{"compound": "Zr2GeSi3", "space_group": "C2", "method": "r²SCAN", "heat of formation [eV atom⁻¹]": -0.52}